Simulation summary

| compound | space group | method | lattice vibrational free energy at 50 K [meV per atom] | lattice vibrational free energy at 100 K [meV per atom] | lattice vibrational free energy at 200 K [meV per atom] | lattice vibrational free energy at 298 K [meV per atom] | lattice vibrational free energy at 600 K [meV per atom] | lattice vibrational free energy at 1000 K [meV per atom] |
|---|---|---|---|---|---|---|---|---|
| ordered Cd0.8Zn0.2Te | R3m | r2SCAN+rVV10 | 17 | 9 | -22 | -65 | -240 | -533 |
| SZO (SrZrO3) | Pnma | DFT-r2SCAN | 56 | 54 | 42 | 23 | -76 | -263 |
| LaO(O2) | Cmcm | DFT-r2SCAN | 59 | 56 | 44 | 24 | -77 | -267 |
| Ga3AsTeSe2 | Cm | r2SCAN+rVV10 | 28 | 23 | 1 | -32 | -176 | -426 |